Calculated properties

| compound | symmetry | theory | remark | undoped carriers of each sign (300 K) [per cm³] | undoped carriers of each sign (600 K) [per cm³] | undoped carriers of each sign (900 K) [per cm³] |
|---|---|---|---|---|---|---|
| ordered Ga0.5Al0.5Sb | No. 115 | r²SCAN with spin–orbit coupling | The undoped crystal's own electrons and holes change the coefficient by 10 μV/K or more up to 10¹⁸ per cm³ at 600 K and up to 10¹⁹ at 900 K, and the second set's often at heavier doping and lower temperature too. Those values hang on the gap, and on giving electrons and holes the same relaxation time. r2SCAN usually makes a gap too narrow. HSE06 gives these bands a gap of 0.86 eV | 1e+14 | 7.1e+16 | 9.2e+17 |